vdW-DF3-opt1 run on zirconium boride, (10-11) film, approx. thickness 13 Å, Ta instead of the outermost Zr finished: workfunction = 4.7 eV
HSE06 run on Ga2PSb (I-42d) finished: average volume per atom = 24 Å³ per atom